First-principles data

With r2SCAN+rVV10, we obtain for a free-standing (100) film of 6 cation layers cut from polar orthorhombic (Pca21) ZrO2 (polar axis c, 1×2 cell, bare, doped with 1 Mg for Zr and 1 O vacancy per 51 Å² cell, dopants in the second cation layer) (remark: not checked against measurements) a solution energy (taking up rock-salt MgO and giving off monoclinic ZrO2) of 0.996 eV per Mg and a change on doping in the vacuum-level step (face near the dopants minus far face) of 0.19 eV. With PBEsol on r2SCAN+rVV10 geometries, we obtain for a free-standing (100) film of 6 cation layers cut from polar orthorhombic (Pca21) HfO2 (polar axis c, 1×2 cell, bare, doped with 1 Mg for Hf and 1 O vacancy per 51 Å² cell, dopants in the outermost cation layer) (remark: not checked against measurements; the doped film is only metastable) a solution energy (taking up rock-salt MgO and giving off monoclinic HfO2) of 0.160 eV per Mg and a change on doping in the vacuum-level step (face near the dopants minus far face) of -0.04 eV.